Within HSE06-D3(BJ)//r2SCAN+rVV10 with a ωB97M-V cluster correction, the etch step (*Si)3Si• + CCl4(g) → (*Si)3SiCl + CCl3(g) (the dangling bond taking Cl from CCl4) on (111) surface of silicon with every outermost atom terminated by a single hydrogen atom (A_cell = 1.15 nm²) (remark: not checked against measurements) is found to have an adsorption energy of the pre-reaction complex (negative if exothermic) of -0.44 eV, a relative energy of the separated products (separated reactants = 0) of -1.41 eV, a ΔE_rxn from isolated reactants to adsorbed products (before desorption) of -1.72 eV and a desorption energy of the gas-phase product of 0.32 eV.